Simulation summary

Task: estimate the RPBE result for diffusion of the interstitial N along the coincidence interface of Al3Sc(111) with Ti-terminated TiN(111) (lattices matched 1:4 by surface cells, in-plane rotation 0°, TiN lattice strained to fit by -3.4% and -3.4%) (remark: the same calculation in r2SCAN missed its lab check; an idealized interface).
Answer: segregation energy relative to the same defect in bulk Al3Sc (negative = favourable) -0.91 eV

Task: estimate the RPBE result for diffusion of the interstitial B along the Σ3 (112)[1-10] symmetric tilt grain boundary in L12 Al3Sc (remark: not checked against measurements).
Answer: segregation energy relative to the same defect in bulk Al3Sc (negative = favourable) -1.00 eV